Calculated properties

Formula  Space group  Case  Method  Remark  Linear strain dependence of the formation energy under in-plane biaxial tension on (001), defect charge -4, Fermi level pinned at the valence band edge [meV/%]  Strain coefficient of the formation energy for uniaxial stress along [100], tension positive, charge state q = -4, E_F = VBM [meV/%]
orthorhombic HfO2 (hafnium oxide)  #29  titanium at the hafnium position adjacent to strontium at the hafnium position, ground-state configuration in each charge state  DFT-HSE06  the pair may not be bound; the supercell may bias an open shell's anisotropy; not checked against measurements  -324  -20